First-principles data

reaction AlH3(N(CH3)3)* → AlH2(N(CH3)3)* + H* on Rh(111) precovered with 1.9 acac per nm², 1.57 nm² cell, acac: acetylacetonate by r²SCAN+rVV10//rev-vdW-DF2 (remark: the same calculation in rev-vdW-DF2 missed its lab check on clean surfaces' barriers; the slab's lower magnetic state isn't used; the clean surface's cell may differ in width) => change in apparent activation energy relative to the clean surface, both measured from the gas phase 0.36 eV
reaction Ti(N(CH3)2)3(Cp)* → Ti(N(CH3)2)3* + (Cp)* on Si-terminated C54-TiSi2(111) precovered with 4.4 I per nm², in-plane cell area 1.82 nm² by r²SCAN+rVV10//rev-vdW-DF2 (remark: the same calculation in rev-vdW-DF2 missed its lab check on clean surfaces' barriers; the layer rearranges into a higher form than its reference, and a lower one may exist; only an estimate, as no saddle converged; it binds differently on the clean surface) => change in apparent activation energy relative to the clean surface, both measured from the gas phase 1.14 eV
HCOOH(a) → HCO(a) + OH(a) on Mo(321) precovered with 3.0 × 10¹⁴ (CH3)3CN/cm², in-plane cell area 1.67 nm² by optB88-vdW//rev-vdW-DF2 (remark: the same calculation in rev-vdW-DF2 missed its lab check on clean surfaces' barriers; the layer has a lower arrangement that the search missed; counts from the reactant's rearranged layer; the top may be too high, as its layer is in a higher form than the reactant's; the search may have missed a lower arrangement of the layer; the clean surface's cell may differ in width) => change in apparent activation energy relative to the clean surface, both measured from the gas phase 0.44 eV
elementary step IrCl3* + B* ⟶ IrCl2* + BCl* on B-precovered Ir(111) at 21.3 B per nm², in-plane cell area 1.03 nm² by r²SCAN+rVV10//rev-vdW-DF2 (remark: the same calculation in rev-vdW-DF2 missed its lab check on clean surfaces' barriers; the saddle has no imaginary mode on a rigid slab; the surface itself rearranges; the layer rearranges into a higher form than its reference, and a lower one may exist; the search may have missed a lower arrangement of the layer; the barrier may be too low, as DFT didn't follow the whole path; the clean surface's value is doubtful) => change in apparent activation energy relative to the clean surface, both measured from the gas phase -0.61 eV
CH3CH(CH3)OH* → CH3CH(CH3)O* + H* on Ru(0001) precovered with 1.3 cod nm⁻², 1.59 nm² cell, cod: 1,5-cyclooctadiene by RPBE//rev-vdW-DF2 (remark: the clean surface's cell may differ in width) => change in apparent activation energy relative to the clean surface, both measured from the gas phase 0.02 eV
the reaction SiH3Cl* → SiH3* + Cl* on Si-terminated MnP-type RhSi(011) (axes b < a < c) precovered with 10.1 F per nm², 1.58 nm² cell by RPBE//rev-vdW-DF2 (remark: the layer has a lower arrangement that the search missed; the barrier may be too high, as the path starts above the reactants' lowest state; the surface itself rearranges; counts from the reactant's rearranged layer; the top may be too high, as its layer is in a higher form than the reactant's; may include a further rebuilding of the surface; a lower path, on which other bonds change too, may exist; DFT didn't follow the whole path; it binds differently on the clean surface; the clean surface's value is doubtful) => change in apparent activation energy relative to the clean surface, both measured from the gas phase 4.01 eV
the reaction SiH3N(CH3)2* → SiH2N(CH3)2* + H* on Si-terminated TaSi2(10-12) precovered with 7.9 Br per nm², 1.53 nm² cell by rev-vdW-DF2 (remark: this method missed its lab check on clean surfaces' barriers; the layer has a lower arrangement that the search missed; the surface itself rearranges; the layer rearranges into a higher form than its reference, and a lower one may exist; may include a further rebuilding of the surface; it binds differently on the clean surface) => change in apparent activation energy relative to the clean surface, both measured from the gas phase 2.43 eV
dissociation of SiH3CH3* into SiH2CH3* and H* on the Si-terminated Mo3Si(110) surface precovered with 8.9 Si atoms/nm², in-plane cell area 1.35 nm² by optB88-vdW//rev-vdW-DF2 (remark: the same calculation in rev-vdW-DF2 missed its lab check on clean surfaces' barriers; the barrier may be too low, as DFT didn't follow the whole path; it binds differently on the clean surface) => change in apparent activation energy relative to the clean surface, both measured from the gas phase 0.97 eV
the reaction SiH3N(CH3)2* → N(CH3)2* + SiH3* on Si-terminated PtSi(011) (axes b < a < c) precovered with 3.8 N(CH3)2 per nm², 1.58 nm² cell by r²SCAN+rVV10//rev-vdW-DF2 (remark: the same calculation in rev-vdW-DF2 missed its lab check on clean surfaces' barriers; it binds differently on the clean surface) => change in apparent activation energy relative to the clean surface, both measured from the gas phase 0.88 eV
elementary step Si3H8* → SiH3SiH2SiH2* + H* on CoSi2(111) (Si termination) with CO pre-adsorbed at 3.6 per nm², in-plane cell area 1.12 nm² by optB88-vdW//rev-vdW-DF2 (remark: the same calculation in rev-vdW-DF2 missed its lab check on clean surfaces' barriers; the clean surface's value is doubtful; it binds differently on the clean surface) => change in apparent activation energy relative to the clean surface, both measured from the gas phase 0.31 eV
the reaction SiCl4* → SiCl3* + Cl* on Co/Si-terminated CoSi(100) precovered with 13.7 Si per nm², 1.17 nm² cell by rev-vdW-DF2 (remark: this method missed its lab check on clean surfaces' barriers; the saddle is mainly another motion than the bond's breaking; it binds differently on the clean surface) => change in apparent activation energy relative to the clean surface, both measured from the gas phase 0.22 eV
Si2Cl6* → SiCl2SiCl3* + Cl* on Si-terminated tetragonal MoSi2(112) with 16.9 preadsorbed Si atoms/nm², in-plane cell area 1.24 nm² by r²SCAN+rVV10//rev-vdW-DF2 (remark: the same calculation in rev-vdW-DF2 missed its lab check on clean surfaces' barriers; the layer has a lower arrangement that the search missed; the surface itself rearranges; counts from the reactant's rearranged layer; DFT didn't follow the whole path; the clean surface's value is doubtful) => change in apparent activation energy relative to the clean surface, both measured from the gas phase -0.29 eV